First-principles data

DFT (r2SCAN) run on SrMg2PtGa [#107] finished: calculated electronic band gap = 0.00 eV
r2SCAN+rVV10 shifted to the HSE06 gap run on HgNbBr6 [C2/m] finished: RI at 589 nm (along b) = 2.33, refractive index at 34° from [001] at a wavelength of 589 nm = 2.65, refractive index for 589 nm light polarised at an angle of 54° to the a-axis = 7.24
DFT (r2SCAN) run on Hf2Co12B7 [#174] finished: nearest-neighbour bond length d(Co–B) = 1.98 Å, nearest-neighbour bond length d(Hf–B) = 2.56 Å
DFT (r2SCAN) run on Sc3Cu2Zn7 [R-3m] finished: elastic modulus c11 = 166 GPa, elastic modulus c12 = 65.3 GPa, elastic modulus c13 = 63.7 GPa, elastic modulus c33 = 190 GPa, elastic modulus c44 = 53.4 GPa, elastic modulus c14 = 1.2 GPa
DFT (r2SCAN) run on Ni8SnAs2 [#2] finished: calculated E_g (with SOC) = 0.00 eV
DFT (r2SCAN) run on Hf3CN2 [Immm] finished: mean Bader basin volume V_Bader of Hf = 11.0 Å^3, mean Bader basin volume V_Bader of C = 13.5 Å^3, mean Bader basin volume V_Bader of N = 12.4 Å^3
r2SCAN+rVV10 run on CsK5O2I2 [Cmmm] finished: convex hull distance ΔE_hull = 25 meV atom⁻¹, cohesive energy of the solid = 2.83 eV atom⁻¹, mass density = 3.32 g/cm3, spin-orbit-corrected formation energy per atom = -1.421 eV atom⁻¹
DFT (r2SCAN) run on Ca2Au5Si [#107] finished: average imaginary part of the interband relative permittivity (800–2500 nm) = 45
r2SCAN+rVV10 run on C14H18ClN3O4 [#2] finished: principal EFG component V_zz at the Cl site = 1.90 ×10²¹ V/m², (V_xx − V_yy)/V_zz at the Cl site = 0.63, Cl quadrupolar coupling constant C_Q (absolute value) = 3.76 MHz, highest Cl NQR frequency = 2.00 MHz
DFT (r2SCAN) run on La2ScPt4Al3 [#115] finished: mean atomic volume = 20.3 Å^3/atom
DFT (r2SCAN) run on Y3Mg3AgAu2 [#189] finished: mean atomic volume = 22.9 Å^3/atom
DFT (r2SCAN) run on K2TlLaO4 [#10] finished: convex hull distance ΔE_hull = 45 meV atom⁻¹, cohesive energy of the solid = 4.36 eV atom⁻¹, mass density = 5.88 g/cm3, spin-orbit-corrected formation energy per atom = -1.967 eV atom⁻¹